threefold-coordinated Ge atom with one dangling bond and three Ge neighbours, near the interface between HfO$_2$ and Ge(001), 0.7 Å into the Ge from interface 2, the lower (001) face of Ge against HfO2, total charge 0, reaction: Ge-H + H′2 → Ge-H′ + HH′; hybrid DFT (HSE06) (remark: one path at one site in one model; an end point may not be fully relaxed; more than one step, with one saddle converged; the path dips below its start; not checked against measurements); forward energy barrier: 1.24 eV
NH$_2$ adsorbed on Ru(10$\bar{1}$5) precovered with p-cymene at 0.6 molecules per nm², 1.69 nm² cell, cymene: p-cymene; rev-vdW-DF2 (remark: the search may have missed a lower arrangement of the layer); shortest N-Ru distance (adsorbate N, surface Ru): 2.10 Å; adsorbate N–H bond length: 1.02 Å